Simulation summary

cubic NaO₃Cl; r2SCAN+D3(BJ); formation enthalpy: -0.8 eV atom⁻¹ [experimental value: formation enthalpy -365.8 kJ/mol (298 K)]
HfSc₄Mg₃ (110) (space group P4/mmm, no. 123), 4.5 Å thick film; HSE06; E_vac − E_F: 3.3 eV
SnRuCa (100) (space group P4/nmm, no. 129), 6.8 Å thick film; r2SCAN+rVV10 (remark: doubtful: it includes the strain energy of another functional's geometry); surface energy: 1.4 J/m²
Ni7GaP2 (space group I4/mmm); MACE-MPA-0 (machine-learned potential) (remark: without LO-TO splitting); highest Γ-point phonon frequency: 381 cm^-1
CuRb₂Cs₃Sb₂ (space group R-3m, no. 166), neutral cesium vacancy defect (next to 2 Cs, 6 Rb and 6 Sb), periodic cell with 32 atoms; r2SCAN+rVV10; calculated width of the largest electronic gap close to E_F: 1.286 eV; calculated occupied-unoccupied gap: 0.000 eV
IrFeYSi₂ (space group I-4m2, no. 119), cobalt-for-iron substitution, substitution level 1/5; SCAN+rVV10; DOS near E_F (about ±0.4 eV): 0.416 states/eV per atom
zinc-blende GaP, selenium-for-gallium substitution, 3.7% Se substitution; HSE12; largest single-site spin moment (m_max): 0.155 μB
Ag₄Sc₃Ge₂ (space group P31m, no. 157), neutral antisite silver on the scandium sublattice, periodic cell with 27 atoms; PBEsol; DOS near E_F (about ±0.4 eV): 0.509 states/eV per atom
In₂PtSc (100) (space group I4/mmm, no. 139), 6.7 Å thick film; PBEsol; E_vac − E_F: 4.1 eV
Ir5Co4 (space group I4/mmm), neutral N interstitial, 27-atom cell; r2SCAN (remark: not the ground state); DOS near E_F (about ±0.4 eV): 1.078 states/eV per atom; electron spin polarization in an energy window around E_F: -14.23 %; net magnetic moment of the simulation cell (spin only): 25.91 μB; largest single-site spin moment (m_max): 2.024 μB
MoW₆ (space group C2/m, no. 12); LDA+SOC; DOS near E_F (about ±0.2 eV): 0.469 states/eV per atom
BeCs₄As₂ (space group R-3m, no. 166); r2SCAN; electron effective mass: 0.33 m₀
Ir₂HfMg (space group P4/mmm, no. 123), zinc-for-magnesium substitution, substitution level 1/8; PBEsol; substitution energy: 0.3 eV
CuKCl₂ (11-20) (space group R-3m, no. 166), 9.7 Å thick film; PBEsol; electron affinity (EA): 2.2 eV
Co₂Ge₃O₈ (space group C2/m, no. 12); HSE12s; magnetization M: 0.5 μB per atom
GaAuTe₃ (010) (space group P-1, no. 2), 12.8 Å thick film; LDA (remark: doubtful: it includes the strain energy of another functional's geometry); surface energy: 0.3 J/m²
ZnBe₃Se₄ (space group P-43m, no. 215), boron-for-zinc substitution, substitution level 1/8; HSE06; calculated width of the largest electronic gap close to E_F: 3.358 eV; calculated occupied-unoccupied gap: 0.000 eV
MoTiS₂Se₂ (space group P3m1, no. 156), phosphorus-for-sulfur substitution (next to 3 Ti), substitution level 1/8; r2SCAN (remark: doubtful: it includes the strain energy of another functional's geometry); substitution energy: 2.3 eV
LuLiRb₂Cl₆ (space group Fm-3m, no. 225), selenium-for-chlorine substitution, 16.7% Se substitution; DD-r2SCANH; net magnetic moment of the simulation cell (spin only): 1 μB; largest single-site spin moment (m_max): 0.564 μB
SrB₂PtO₆ (space group R-3, no. 148), gallium-for-boron substitution, substitution level 1/8; TASK; calculated width of the largest electronic gap close to E_F: 2.576 eV; calculated occupied-unoccupied gap: 2.576 eV
Al₈Mn₄Ca (space group Immm, no. 71), neutral antisite calcium on the aluminum sublattice (12-fold site), relative to the pure elements, supercell of 26 atoms; PBEsol (remark: doubtful: it relaxed to a cell whose proportions differ from the given one's by over 8%); energy of formation: 3.2 eV
C49-TiSi₂, molybdenum-for-titanium substitution, 10% Mo substitution; HISS; DOS near E_F (about ±0.4 eV): 0.240 states/eV per atom
Ag₆La₂Ca (10-10) (space group P6/mmm, no. 191), 14.3 Å thick film; r2SCAN+SOC; DOS near E_F (about ±0.2 eV): 0.704 states/eV per atom
Al₃Cu₂Pt₃ (space group P4mm, no. 99), neutral antisite copper on the aluminum sublattice (next to 6 Al, 4 Cu and 2 Pt), periodic cell with 32 atoms; r2SCAN; mean radial shift ⟨Δr⟩ of the defect's first neighbours (negative if inward): -0.021 Å; largest host-atom relaxation distance: 0.114 Å